Calculated properties

According to r2SCAN+U+rVV10, byströmite (MgSb2O6) has a shear modulus G of 107 GPa and a Young's modulus of elasticity of 272 GPa.